formula	system	functional	remark	a-axis optical mass m*<sub>opt</sub> (undoped host, rigid bands, same electron concentration) [m0]	optical mass for E ∥ b in the rigid-band model of the undoped crystal at matched electron density [m0]	electron optical mass parallel to c for the rigid-band host at equal carrier concentration [m0]
MgZnO<sub>2</sub> (Pmc21) with 6.25% of the Zn sites occupied by Al (1.3×10²¹ cm⁻³)	ordered alloy, periodic array of neutral dopants, at the undoped r2SCAN lattice, no spin-orbit coupling	DFT-r2SCAN	the same calculation in HSE06 missed its lab check	0.496	0.516	0.505
MgZnO<sub>2</sub> (Pmc21) with 6.25% of the Mg sites occupied by Ta (1.3×10²¹ cm⁻³)	ordered alloy, periodic array of neutral dopants, at the undoped r2SCAN lattice, site symmetry 1, no spin-orbit coupling	LAK on r2SCAN geometries	the same calculation in HSE06 missed its lab check; another form is close in energy, and other methods may prefer it	0.496	0.514	0.505